Simulation summary

1. AlInGa₂O₆ (space group P3̄m1): DFT-PBEsol Debye temperature derived from elastic moduli 547.1 K
2. KBiRu₂O₆ (space group P4/mmm): DFT-PBEsol calculated density 7.636 g/cm^3, mean nearest-neighbor separation 2.087 Å, cell parameter a 3.970 Å, unit-cell parameter c 7.536 Å, Bi-site bond length averaged over the 12 nearest neighbours 2.646 Å